Within r²SCAN+D3(BJ), GaSeI (P2_1/m, no. 11) is found to have a harmonic mean of the directional hole effective masses of 1.013 mₑ.
Cd3Zn3S5Se (P3m1, no. 156) was studied in AK13, where its harmonic mean of the directional hole effective masses equals 0.610 mₑ.
Ag2CuVTe4 (P-42m, no. 111) was studied in r²SCAN, where its harmonic mean of the directional hole effective masses equals 0.598 mₑ.
Within LDA, MgSnS3 (R-3, no. 148) is found to have a harmonic mean of the directional hole effective masses of 0.768 mₑ.
Within GFN1-xTB (tight binding), HfSi3C4 (P-4m2, no. 115) (remark: doubtful) is found to have a harmonic mean of the directional hole effective masses of 1.714 mₑ.
LiNbOsSn (F-43m, no. 216) was studied in LDA (remark: doubtful: the gap is so narrow that the bands may be inverted), where its harmonic mean of the directional hole effective masses equals 0.478 mₑ.
Within PBEsol+D3(BJ), Ba2GeSe4 (Ama2, no. 40) is found to have a harmonic mean of the directional hole effective masses of 0.528 mₑ.
Within HLE17, CsRbNaAlH6 (F-43m, no. 216) is found to have a harmonic mean of the directional hole effective masses of 1.580 mₑ.
K3NbS4 (I-43m, no. 217) was studied in r²SCAN, where its harmonic mean of the directional hole effective masses equals 1.331 mₑ.
Within PBEsol, LuGe2NbO8 (I-4, no. 82) (remark: doubtful) is found to have a harmonic mean of the directional hole effective masses of 1.545 mₑ.
Within r²SCAN, Sc2InAlN4 (Cmmm, no. 65) is found to have a harmonic mean of the directional hole effective masses of 0.348 mₑ.
Within PBEsol, SrGaAlS4 (P4/nbm, no. 125) is found to have a harmonic mean of the directional hole effective masses of 0.871 mₑ, an isotropic shear modulus μ (Hill approximation) of 23.83 GPa, an isotropic Young's modulus in the Voigt–Reuss–Hill (VRH) scheme of 59.31 GPa, an elastic stiffness constant C11 of 63.99 GPa and an elastic stiffness constant C12 of 20.62 GPa.
Ca2PbTe3 (P-3m1, no. 164) was studied in LDA, where its harmonic mean of the directional hole effective masses equals 0.258 mₑ.
KInS (P2_1/m, no. 11) was studied in PBEsol+D3(BJ) (remark: doubtful: it relaxed to a cell whose proportions differ from the given one's by over 8%), where its harmonic mean of the directional hole effective masses equals 0.270 mₑ.
Within TASK, ordered SrS0.25Se0.75 (Cmmm, no. 65) is found to have a harmonic mean of the directional hole effective masses of 0.588 mₑ.
Within PBEsol, Ba3MgO4 (R-3c, no. 167) (remark: doubtful) is found to have a harmonic mean of the directional hole effective masses of 1.139 mₑ.
Within LDA, ordered AlAs0.6Sb0.4 (I-4m2, no. 119) is found to have a harmonic mean of the directional hole effective masses of 0.206 mₑ.
Within PBEsol+D3, LiZnSO4F (C2/c, no. 15) (remark: doubtful: it relaxed to a cell whose proportions differ from the given one's by over 8%) is found to have a harmonic mean of the directional hole effective masses of 2.386 mₑ.
Within r²SCAN, Cd2Zn2S3Se (Pmm2, no. 25) is found to have a harmonic mean of the directional hole effective masses of 0.373 mₑ.
Within MS0, ScIn2YN4 (C2/m, no. 12) (remark: doubtful) is found to have a harmonic mean of the directional hole effective masses of 0.428 mₑ.
Within r²SCAN, HgTl2Cl2 (I4/mmm, no. 139) is found to have a harmonic mean of the directional hole effective masses of 2.069 mₑ.
Hg2SiSe4 (I-4, no. 82) was studied in r²SCAN, where its harmonic mean of the directional hole effective masses equals 0.783 mₑ and its maximum zone-centre phonon frequency ω_max of the modelled cell equals 418.9 cm⁻¹.
Within LDA, C6N6O3 (P63/m) is found to have a harmonic mean of the directional hole effective masses of 5.440 mₑ.
Within MS1, MgLa2SiO6 (C2/m, no. 12) is found to have a harmonic mean of the directional hole effective masses of 1.728 mₑ.
Within r²SCAN, ScYN2 (P4/nmm, no. 129) is found to have a harmonic mean of the directional hole effective masses of 0.371 mₑ, an isotropic shear modulus μ (Hill approximation) of 139.9 GPa, an isotropic Young's modulus in the Voigt–Reuss–Hill (VRH) scheme of 334.2 GPa, an elastic stiffness constant C11 of 372.2 GPa and an elastic stiffness constant C12 of 81.46 GPa.
SrPtAs2O8 (C2/m, no. 12) was studied in r²SCAN, where its harmonic mean of the directional hole effective masses equals 2.539 mₑ.
Within PBEsol+D3, CsRbS (P4_2/mmc, no. 131) is found to have a harmonic mean of the directional hole effective masses of 1.764 mₑ.
Within LDA, InGa2AlO6 (P1, no. 1) (remark: doubtful) is found to have a harmonic mean of the directional hole effective masses of 2.371 mₑ.
Within PBEsol, Y2ZnGeN4 (I-4, no. 82) is found to have a harmonic mean of the directional hole effective masses of 2.037 mₑ, an isotropic shear modulus μ (Hill approximation) of 33.74 GPa, an isotropic Young's modulus in the Voigt–Reuss–Hill (VRH) scheme of 93.46 GPa, an elastic stiffness constant C11 of 180.0 GPa and an elastic stiffness constant C12 of 120.4 GPa.
Within r²SCAN, LiVTe2 (P6_3/mmc, no. 194) is found to have a harmonic mean of the directional hole effective masses of 1.453 mₑ.
Within PBEsol, Ag2HgSiS4 (Pmn2_1, no. 31) is found to have a harmonic mean of the directional hole effective masses of 0.798 mₑ, an isotropic shear modulus μ (Hill approximation) of 17.65 GPa, an isotropic Young's modulus in the Voigt–Reuss–Hill (VRH) scheme of 48.61 GPa, a Hill-averaged Poisson ratio of 0.377 and a polycrystalline longitudinal elastic wave velocity vl of 4.033 km s⁻¹.
NaLi3TiS4 (P-43m) was studied in r²SCAN, where its harmonic mean of the directional hole effective masses equals 1.819 mₑ.